Task: estimate the GGA-PBEsol result for In$_5$GaN$_6$ (space group P3m1) (+1.5% biaxial strain in the (0001) plane).
Answer: E(ε) − E(0) 5.049 meV atom⁻¹ and avg. in-plane stress (+ = tension) 3.700 GPa

Q: What does r2SCAN+rVV10 give for ZrPCl (space group P3m1) (-1.2% biaxial strain in the (0001) plane)?
A: The E(ε) − E(0) is 2.971 meV atom⁻¹ and the avg. in-plane stress (+ = tension) is -1.603 GPa.

Q: What does GGA-PBE give for Mg$_2$ZnO$_3$ (space group P-3m1) (-1% uniaxial strain along [0001])?
A: The E(ε) − E(0) is 0.948 meV atom⁻¹ and the uniaxial normal stress (compression negative) is -2.821 GPa.

Task: estimate the PET-OMAD-S (machine-learned potential) result for cubic perovskite potassium magnesium trifluoride (+3.6% biaxial strain in the (001) plane).
Answer: E(ε) − E(0) 14.15 meV atom⁻¹ and avg. in-plane stress (+ = tension) 4.595 GPa

Task: estimate the MACE-MPA-0+D3(BJ) (machine-learned potential) result for LaSnAlTiO$_6$ (space group F-43m) (+2% uniaxial strain along [111]).
Answer: E(ε) − E(0) -3.024 meV atom⁻¹ and uniaxial normal stress (compression negative) 2.281 GPa

Task: estimate the PET-OMat-S (machine-learned potential) result for BST 50/50 (space group Fm-3m) (-0.75% uniaxial strain along [111]).
Answer: E(ε) − E(0) 0.613 meV atom⁻¹ and uniaxial normal stress (compression negative) -2.086 GPa

Q: What does MACE-MPA-0 (machine-learned potential) give for indium monobismuthide (space group Immm) (-1% uniaxial strain along [100])?
A: The E(ε) − E(0) is 0.472 meV atom⁻¹ and the uniaxial normal stress (compression negative) is -0.504 GPa.

Task: estimate the GGA-PBEsol result for Ga$_2$AlP$_3$ (space group I-4m2) (+0.5% uniaxial strain along [100]).
Answer: E(ε) − E(0) 0.184 meV atom⁻¹ and uniaxial normal stress (compression negative) 0.659 GPa

Task: estimate the GGA-PBEsol result for Mg$_2$AsCl (space group P3m1) (-2.4% biaxial strain in the (0001) plane).
Answer: E(ε) − E(0) 9.023 meV atom⁻¹ and avg. in-plane stress (+ = tension) -2.711 GPa

Task: estimate the Tersoff (force field) result for Ge3Si13 (space group Pm) (-0.75% biaxial strain in the (001) plane).
Answer: E(ε) − E(0) 1.506 meV atom⁻¹ and avg. in-plane stress (+ = tension) -1.592 GPa

Q: What does GGA-PBEsol give for In$_3$AlO$_6$ (space group R3) (-1.2% biaxial strain in the (0001) plane)?
A: The E(ε) − E(0) is 3.930 meV atom⁻¹ and the avg. in-plane stress (+ = tension) is -4.599 GPa.

Q: What does CHGNet 0.3.0 (machine-learned potential) give for alpha-diplatinum silicide (+1.2% uniaxial strain along [100]) (remark: doubtful)?
A: The E(ε) − E(0) is 0.615 meV atom⁻¹ and the uniaxial normal stress (compression negative) is 1.152 GPa.

Q: What does PET-OMat-S (machine-learned potential) give for Ba2Pd4PAs3 (space group P4mm) (+2% biaxial strain in the (110) plane, other dimensions held)?
A: The E(ε) − E(0) is 6.726 meV atom⁻¹ and the avg. in-plane stress (+ = tension) is 2.249 GPa.

Q: What does rev-vdW-DF2 give for Zn$_3$In$_2$S$_6$ (space group P3m1) (+1.5% uniaxial strain along [1-100])?
A: The E(ε) − E(0) is 0.984 meV atom⁻¹ and the uniaxial normal stress (compression negative) is 1.086 GPa.

Task: estimate the SevenNet-0 (machine-learned potential) result for molybdenum mononitride (space group P6$_3$/mmc) (+1.6% uniaxial strain along [11-20], other dimensions held).
Answer: E(ε) − E(0) 3.368 meV atom⁻¹ and uniaxial normal stress (compression negative) 6.725 GPa

Q: What does GGA-PBEsol give for ScInGa$_2$O$_6$ (space group P-3m1) (-2% biaxial strain in the (0001) plane)?
A: The E(ε) − E(0) is 9.772 meV atom⁻¹ and the avg. in-plane stress (+ = tension) is -6.891 GPa.

Task: estimate the PET-MAD-S 1.6 (machine-learned potential) result for cuprous chloride (space group I4$_1$/amd) (+2.4% uniaxial strain along [100], other dimensions held).
Answer: E(ε) − E(0) 1.207 meV atom⁻¹ and uniaxial normal stress (compression negative) 0.738 GPa

Task: estimate the GGA-PBEsol result for Sn$_4$S$_5$SeTe$_2$ (space group Cm) (+4.5% biaxial strain in the (010) plane).
Answer: E(ε) − E(0) 16.52 meV atom⁻¹ and avg. in-plane stress (+ = tension) 2.020 GPa

Q: What does Stillinger-Weber (force field) give for Cd$_3$S$_2$Se (space group P3m1) (+0.75% biaxial strain in the (0001) plane)?
A: The E(ε) − E(0) is 1.168 meV atom⁻¹ and the avg. in-plane stress (+ = tension) is 0.954 GPa.

Q: What does GFN1-xTB (tight binding) give for SnSi$_3$C$_4$ (space group Amm2) (+1.5% uniaxial strain along [001])?
A: The E(ε) − E(0) is 1.732 meV atom⁻¹ and the uniaxial normal stress (compression negative) is 3.204 GPa.

Task: estimate the SCAN result for Mg4SSeTe2 (space group P-42m) (-1% biaxial strain in the (001) plane).
Answer: E(ε) − E(0) 0.634 meV atom⁻¹ and avg. in-plane stress (+ = tension) -0.492 GPa

Task: estimate the PET-OMAD-S (machine-learned potential) result for a sheet of SnSb2S2Te2 (+1% biaxial strain in its plane).
Answer: E(ε) − E(0) 0.693 meV atom⁻¹ and average in-plane stress (tensile positive) 0.543 N/m

Q: What does GGA-PBEsol give for InGa$_2$Al$_2$N$_5$ (space group Cm) (+0.8% uniaxial strain along [001])?
A: The E(ε) − E(0) is 0.329 meV atom⁻¹ and the uniaxial normal stress (compression negative) is 1.194 GPa.

Q: What does GGA-PBEsol give for Ga$_2$AlSb$_3$ (space group Imm2) (-1% uniaxial strain along [100])?
A: The E(ε) − E(0) is 0.776 meV atom⁻¹ and the uniaxial normal stress (compression negative) is -0.828 GPa.

Q: What does SevenNet-l3i5 (machine-learned potential) give for InGa2Bi3 (space group P3m1) (-0.8% biaxial strain in the (0001) plane)?
A: The E(ε) − E(0) is 0.840 meV atom⁻¹ and the avg. in-plane stress (+ = tension) is -0.470 GPa.

Q: What does PBE+D3 give for CuPt-ordered InGaSb$_2$ (space group R3m) (+2.4% biaxial strain in the (0001) plane)?
A: The E(ε) − E(0) is 10.54 meV atom⁻¹ and the avg. in-plane stress (+ = tension) is 2.035 GPa.

Q: What does SevenNet-l3i5 (machine-learned potential) give for ZrTi3Si4 (space group Pmmm) (-1% uniaxial strain along [100])?
A: The E(ε) − E(0) is 0.134 meV atom⁻¹ and the uniaxial normal stress (compression negative) is -0.283 GPa.

Task: estimate the r²SCAN result for Al$_3$NP$_2$ (space group P3m1) (+3% biaxial strain in the (0001) plane).
Answer: E(ε) − E(0) 19.63 meV atom⁻¹ and avg. in-plane stress (+ = tension) 5.985 GPa

Q: What does DFT-LDA give for Rb$_4$NCl (space group C2/m) (-3.6% biaxial strain in the (001) plane) (remark: doubtful: it relaxed to a cell whose proportions differ from the given one's by over 8%)?
A: The E(ε) − E(0) is 3.842 meV atom⁻¹ and the avg. in-plane stress (+ = tension) is -0.457 GPa.

Q: What does CHGNet 0.3.0 (machine-learned potential) give for PdNiGeSi (space group Pmn21) (+0.8% biaxial strain in the (001) plane)?
A: The E(ε) − E(0) is 0.391 meV atom⁻¹ and the avg. in-plane stress (+ = tension) is 0.478 GPa.

Q: What does MACE-MPA-0 (machine-learned potential) give for Pb2NbRuO6 (space group P4/mmm) (-0.75% biaxial strain in the (001) plane)?
A: The E(ε) − E(0) is 1.248 meV atom⁻¹ and the avg. in-plane stress (+ = tension) is -1.997 GPa.

Q: What does MACE-MPA-0+D3(BJ) (machine-learned potential) give for InGa3Te4 (space group P3m1) (+3% biaxial strain in the (0001) plane)?
A: The E(ε) − E(0) is 13.23 meV atom⁻¹ and the avg. in-plane stress (+ = tension) is 2.178 GPa.